Computed values

Compound	Symmetry	Case	Method	Remark	Result
ThCr2Si2-type LaCo2Si2	-	-	GGA-PBEsol	-	N(E) within ~0.2 eV of EF 0.766 states/eV per atom; free-carrier plasma energy averaged over all directions 4.006 eV; Drude ħω_p (ab-plane component) 3.280 eV; intraband plasma energy for polarisation parallel to the c axis 5.161 eV; direction-averaged resistivity scaling figure of merit (ρ0λ) 13.30 10⁻¹⁶ Ω m²; in-plane ρ0 × λ (⊥ c) 17.47 10⁻¹⁶ Ω m²
NiAuSn6Bi2	C2	-	AM05	-	N(E) within ~0.2 eV of EF 0.467 states/eV per atom
tetragonal Pt2Si	I4/mmm	+0.8% biaxial strain in the (110) plane	GGA-PBE	-	N(E) within ~0.2 eV of EF 0.252 states/eV per atom; mean Fermi speed 10.53 10⁵ m/s; strain energy per atom 2.593 meV per atom; average in-plane normal stress (+ tensile, − compressive) 3.265 GPa
tetragonal Li5TiNAs2	P4/mmm	-	WC	-	N(E) within ~0.2 eV of EF 0.155 states/eV per atom
hexagonal NiCu	P-6m2	-3% biaxial strain in the (0001) plane, other dimensions held	GGA-PBEsol	doubtful	N(E) within ~0.2 eV of EF 1.155 states/eV per atom; strain energy per atom 33.78 meV per atom; average in-plane normal stress (+ tensile, − compressive) -17.59 GPa
GeSb2Te4	R-3m	+1.5% biaxial strain in the (10-10) plane, other dimensions held	GGA-PBE	doubtful	N(E) within ~0.2 eV of EF 0.269 states/eV per atom
tetragonal TaGe2	I4/mmm	-	PW91	-	N(E) within ~0.2 eV of EF 0.287 states/eV per atom; mean Fermi speed 7.695 10⁵ m/s
MoReSe4	-	sheet, -1.5% biaxial strain in its plane	GGA-PBEsol	-	N(E) within ~0.2 eV of EF 0.391 states/eV per atom; strain energy per atom 5.217 meV per atom; average in-plane stress (tensile positive) -1.917 N/m
trigonal GaBNAs	P3m1	-	r²SCAN	-	N(E) within ~0.2 eV of EF 0.201 states/eV per atom; mean Fermi speed 10.50 10⁵ m/s
dhcp Pd	P63/mmc	+2% biaxial strain in the (0001) plane	revPBE+SOC	-	N(E) within ~0.2 eV of EF 2.221 states/eV per atom; mean Fermi speed 2.081 10⁵ m/s
orthorhombic GeTiSe4	Cmmm	-	GGA-PBE	-	N(E) within ~0.2 eV of EF 0.425 states/eV per atom
tetragonal FeCo2Pd	P4mm	+3.6% biaxial strain in the (110) plane	GGA-PBE	-	N(E) within ~0.2 eV of EF 0.882 states/eV per atom; mean Fermi speed 3.310 10⁵ m/s; DOS spin polarization near EF -62.62 %; largest local spin magnetic moment μ_spin 2.816 μ_B; strain energy per atom 17.12 meV per atom; average in-plane normal stress (+ tensile, − compressive) 5.867 GPa
hexagonal LaInGa	P-6m2	+1.5% biaxial strain in the (10-10) plane	GGA-PBEsol	-	N(E) within ~0.2 eV of EF 0.551 states/eV per atom; mean Fermi speed 4.975 10⁵ m/s; strain energy per atom 4.150 meV per atom; average in-plane normal stress (+ tensile, − compressive) 1.800 GPa
ZrTa4C5	R-3m	at 15 GPa	rSCAN	-	N(E) within ~0.2 eV of EF 0.256 states/eV per atom
tetragonal YPbPS	P4/mmm	-	vdW-DF-cx	-	N(E) within ~0.2 eV of EF 0.064 states/eV per atom; GH 43.49 GPa; aggregate Young's modulus Y (VRH) 109.6 GPa; c11 141.7 GPa; c12 76.62 GPa; c13 19.27 GPa
cubic ordered Ta0.875Nb0.125	Im-3m	-	PW91	-	N(E) within ~0.2 eV of EF 1.416 states/eV per atom